DFT results

triclinic Ti2Ni3Li5O10 (space group P-1, no. 2) | Boltzmann equation in r2SCAN+U | mean relative phonon linewidth at 300 K (r2SCAN+U): 2.8 %
orthorhombic Sn7Co2Th3 (space group Cmmm, no. 65) | DFT-r2SCAN | magnetic moment per atom: 0.00 Bohr magnetons per atom
cubic AlZr3O(100) surface (space group Pm-3m, no. 221) | DFT-PBEsol | specific surface energy: 1.47 J/m²
Ti4ZnGa5 (space group P4/m) | r2SCAN with the coupling to phonons | r2SCAN electronic specific heat coefficient γ, including any spin-orbit correction: 16.64 mJ/(mol K²)
monoclinic Ti8C2N3 (space group C2/m, no. 12), element: Ti | r2SCAN, harmonic | 1D u_rms(Ti) at 298 K (r2SCAN): 0.057 angstrom
trigonal Pt2BiTe3 (space group P-3m1, no. 164) | r2SCAN+rVV10 | magnetic moment per atom: 0.00 Bohr magnetons per atom
orthorhombic ErSCl (space group Pmmn, no. 59) | HSE06+D3 (remark: 4f levels left out) | computed lowest direct bandgap: 3.79 eV
orthorhombic Mg2AsN3 (space group Cmc2_1, no. 36) | a calculation of effective masses (r2SCAN on HSE06's structure, without spin-orbit coupling) | electron DOS mass: 0.30 m0 | hole DOS mass: 2.98 m0 | average effective mass of holes: 1.43 m0 | smallest splitting between the lowest and next conduction bands near the conduction band minimum: 1.69 eV | m*e along the lightest axis: 0.27 m0 | effective electron mass mn* in the direction of largest mass: 0.33 m0
Pt3Si4 (space group C2/m) | DFT-r2SCAN | intermediate-to-maximum principal plasma frequency ratio: 0.98 | solar absorptance of a flat surface: 39 % | luminous transmittance in daylight (10 nm film): 38 % | −Re(ε)/Im(ε) at a wavelength of 633 nm: 0.27 | R(633 nm): 52 % | reflectance difference between polarizations at 633 nm: 12 points
trigonal Cu6ScSi2 (space group P-3m1, no. 164) | DFT-r2SCAN | computed energy band gap: 0.00 eV
monoclinic TiBa2O4 | G₀W₀@r2SCAN | Nv*K* (electrons, G_0W_0): 1 | G0W0 electron effective mass along the lightest direction: 0.37 m0 | G₀W₀ conduction-band effective mass in the heavy-mass direction: 0.77 m0 | assured Fermi surface complexity factor for electrons from G0W0: 1 | assured electron density-of-states effective mass (G0W0): 0.54 m0
trigonal SnTi2O6 (space group P-31m, no. 162), temperature: 300, mass of: Ti, mass: 5.0 | Boltzmann equation in r2SCAN, with Ti's mass set to 5 | average lattice thermal conductivity at 300 K (BTE, r2SCAN) with the atomic mass of one element changed: 11.41 W/mK | largest principal value of the r2SCAN BTE lattice thermal conductivity tensor at 300 K with the mass of one element artificially altered: 11.60 W/mK | minimum over directions of the lattice thermal conductivity κl at 300 K from r2SCAN Boltzmann transport with mass substitution on one element: 11.32 W/mK | r2SCAN-BTE phonon thermal conductivity anisotropy factor (highest/lowest direction) at 300 K after changing the atomic mass of one element: 1.03 | κ_lat (avg., isotopically pure, 300 K, r2SCAN-BTE, mass of one element modified): 11.57 W/mK | average phonon linewidth-to-frequency ratio at 300 K from the r2SCAN Boltzmann transport equation with the mass of one element modified: 4.78 %
hexagonal AlCsF4 (space group P-62m, no. 189) | Boltzmann equation in r2SCAN | relative coherence contribution to the lattice thermal conductivity at 300 K (BTE, r2SCAN): 14.42 % | ratio of the largest to the smallest principal lattice thermal conductivity at 300 K calculated with r2SCAN: 7.05 | κ_lat along the lowest-conductivity axis (T = 300 K, r²SCAN): 0.60 W/mK | average frequency-normalised phonon broadening at 300 K at the r2SCAN level: 4.2 % | direction-averaged lattice contribution to the thermal conductivity at 300 K from Boltzmann transport theory at the r2SCAN level: 1.80 W/mK
monoclinic Bi2SrO4 (space group C2/m, no. 12) | Meep, on r2SCAN+rVV10 with the gap of HSE06 | 193 nm extinction ratio as a wire-grid polarizer: 52.9 dB | WGP transmittance at 193 nm: 28 %
Ba4FeIrO8 (space group Cmmm) | DFT-r2SCAN | highest magnetic moment on any atom: 3.79 μ_B | magnetization: 0.00 T | energy gain of the FM state over the most stable alternative spin configuration: -4 meV per magnetic atom
rhombohedral Al7Au3Ho (space group R-3c, no. 167) | r2SCAN+rVV10 (remark: 4f moments left out) | magnetic moment per atom: 0.00 Bohr magnetons per atom